First-principles data

With rev-vdW-DF2, we obtain for AlH3(N(CH3)3) adsorbed on Al-terminated θ-CuAl2(001) precovered with 1.1 iPr-amd per nm² (1.83 nm² cell, iPr-amd: N,N'-diisopropylacetamidinate) a shortest bond from adsorbate Al to surface Cu of 2.58 Å, a shortest bond from adsorbate Al to surface Al of 2.66 Å, a shortest bond from adsorbate H to surface Al of 1.75 Å, a Al-N bond length within the adsorbate of 2.15 Å, a C-N bond length within the adsorbate of 1.48 Å and a longest Al-H bond length within the adsorbate of 1.81 Å.